r2SCAN+rVV10 predicts that H_N substitutional defect at the 180° DW on (10-10) in wz-AlN (zigzag inversion domain wall IDB*, defect charge +2, one defect in every 93 Å² of wall plane) (remark: not checked against measurements; uncorrected for its images' field, which can attract the wall) has a binding energy of the defect to the domain wall, positive for attraction of 0.534 eV and an abs(E_domain 1 − E_domain 2) of the defect of 0.000 eV.